a missing O atom near the interface of noncrystalline Al₂O₃ with the β-Ga₂O₃(2̄01) surface (3.1 Å from interface 1 in a-Al₂O₃, coordinated by 3 Al) was studied in TASK (remark: one site in one model; a lower structure may be missing; the same calculation in HSE06 missed its lab check), where its thermodynamic transition level ε(+2/0) relative to the β-Ga₂O₃ VBM equals 4.21 eV. interstitial H near the amorphous SiO₂/β-Ga₂O₃(2̄01) interface (5.2 Å into the β-Ga2O3 from interface 2, bonded to 1 O at charge +1, bonded to 2 Ga at charge -1) was studied in r2SCAN meta-GGA (remark: one site in one model; the same calculation in HSE06 missed its lab check), where its thermodynamic transition level ε(+1/-1) relative to the β-Ga₂O₃ VBM equals 2.98 eV.